DFT results

When ScGe$_2$SbTe$_5$ [P3m1] (+1% (0001) biaxial strain) is calculated with rev-vdW-DF2, the theoretical smallest direct gap is 0.369 eV.